Calculated properties

Crystal	Functional	W-C distance in the transition state (breaking bond) [Å]	Magnitude of the transition state's imaginary frequency (rigid slab) [cm-1]	Net Bader charge on the adsorbate in the transition state [e]	Zero-point correction to the forward barrier [eV]
W(CO)(a) → W(a) + CO(a) on the (112) face of tetragonal WSi2 terminated by Si	rev-vdW-DF2	2.76	44	-0.55	-0.01
W(CH3)3* fragmentation step giving W(CH3)2* + CH3* on an W(110) slab	rev-vdW-DF2	2.71	108	-0.58	-0.02